{"formula": "diamond cubic Si", "sg": "Fd-3m", "case": "In on Si's site next to interstitial Ni, net spin 1 μB at charge 0 and 0 μB at charge -1, in a metastable form at charge -1", "xc": "HSE06", "remark": "such energies were too low in their lab check", "vertical photoluminescence energy for electron capture at charge 0 [eV]": 0.26, "Franck-Condon photoionization energy for electron release from charge -1 [eV]": 0.44, "vertical emission energy for radiative hole capture at charge state -1 [eV]": 0.70, "vertical photoionization energy for hole emission from charge state 0 [eV]": 0.88}